Mn2Ni5As3 [Cmc21] was studied in DFT (r2SCAN), where its Bader volume averaged over Mn sites equals 11.0 Å^3, its Bader volume averaged over Ni sites equals 11.7 Å^3 and its Bader volume averaged over As sites equals 16.2 Å^3.

Within DFT (r2SCAN), Ti3NbRh2 [P4/mmm] is found to have a Bader volume averaged over Ti sites of 10.5 Å^3, a Bader volume averaged over Nb sites of 20.5 Å^3 and a Bader volume averaged over Rh sites of 20.7 Å^3.

Bi3Sb2 [Cm] was studied in r2SCAN+rVV10, where its Bader volume averaged over Bi sites equals 33.2 Å^3 and its Bader volume averaged over Sb sites equals 34.4 Å^3.

Within DFT (r2SCAN), LaMgAu2Ga2 [P-3m1] is found to have a Bader volume averaged over La sites of 23.2 Å^3, a Bader volume averaged over Mg sites of 6.0 Å^3, a Bader volume averaged over Au sites of 28.7 Å^3 and a Bader volume averaged over Ga sites of 18.9 Å^3.

C20H20N4 [P-1] was studied in r2SCAN+rVV10, where its Bader volume averaged over C sites equals 9.7 Å^3, its Bader volume averaged over H sites equals 6.5 Å^3 and its Bader volume averaged over N sites equals 17.2 Å^3.

Rh2SbAs [P21/m] was studied in DFT (r2SCAN), where its Bader volume averaged over Rh sites equals 16.5 Å^3, its Bader volume averaged over Sb sites equals 19.1 Å^3 and its Bader volume averaged over As sites equals 16.5 Å^3.

Ag3AuZn2 [C2/m] was studied in DFT (r2SCAN), where its Bader volume averaged over Ag sites equals 17.5 Å^3, its Bader volume averaged over Au sites equals 20.1 Å^3 and its Bader volume averaged over Zn sites equals 13.6 Å^3.

K2BeTe2 [Ibam] was studied in r2SCAN+rVV10, where its Bader volume averaged over K sites equals 23.1 Å^3, its Bader volume averaged over Be sites equals 3.3 Å^3 and its Bader volume averaged over Te sites equals 56.0 Å^3.